HISS predicts that an O vacancy near the interface of SiO2 on Si(110) (0.9 Å into the amorphous SiO2 from interface 2, at a site bonded to 2 Si, Fermi level at the VBM of Si, against O2 molecules) (remark: one site in one model; not checked against measurements) has a formation energy (charge 0) of 5.52 eV.
HISS predicts that interstitial F in non-crystalline In-Ga oxide of metal ratio In:Ga = 1:2 (site occupied as fluoride at defect charge -1, F bound 1.95 Å from Ga and 2.11 Å from In, electron chemical potential at the CBM, ½F2 reference state) (remark: a learned potential made the glass; not checked against measurements; one site in one model) has a formation energy (charge -1) of -4.33 eV.
RPBE//rev-vdW-DF2 gives Ir(PF3)2 adsorbed on the Ir(111) surface (remark: the same calculation in rev-vdW-DF2 missed its lab check) a formation energy (against Ir(s), HF(g), PH3(g) and H2(g)) of -3.25 eV.
HISS predicts that H interstitial in low-density amorphous InGaZnO4 (4.75 g/cm³) (average over sites, Fermi energy at the conduction band bottom, with respect to ½H2) (remark: a learned potential made the glass; not checked against measurements; some of its traps are shallow in r2SCAN, and may ionise in a larger cell) has a formation energy (charge -1) of -0.04 eV.
HISS predicts that interstitial F in amorphous In-Ga-Zn oxide (In:Ga:Zn = 1:2:1) (at a site where it rests at charge -1 as a fluoride ion, with F bonded to Ga at 1.97 Å, Zn at 2.11 Å, In at 2.45 Å, Fermi level at the conduction band minimum, against ½F2) (remark: a learned potential made the glass; not checked against measurements; one site in one model) has a formation energy (charge -1) of -3.56 eV.
DFT (r2SCAN) predicts that interstitial O2 in a-InGaZnO with In:Ga:Zn = 10:1:1 (site: beside a void, species at charge 0: triplet O2, metal bonds: Zn at 2.32 Å for one O and none for the other, Fermi level: CBM, reference: O2 gas) (remark: a learned potential made the glass; not checked against measurements, and a related check on crystals missed; without dispersion; one site in one model) has a formation energy (charge 0) of 0.16 eV and a formation energy (charge -1) of -0.04 eV.
rev-vdW-DF2 predicts that Ti(CH3)Cp adsorbed on N/Ti-terminated TiN(100) (remark: this method missed its lab check) has a formation energy (against Ti(s), CH4(g) and H2(g)) of 4.66 eV.
DFT (PBEsol) gives an Rh vacancy in the (331) surface of fcc Rh (supercell enlarged to 180 sites, unreconstructed) (remark: not checked against measurements) a formation energy (against the bulk) of 0.61 eV.